Calculated properties

HSE06 run on (311)-oriented fluorite-type radium fluoride surface, 9.5-Å-thick slab finished: conduction band minimum below the vacuum level = 1.05 eV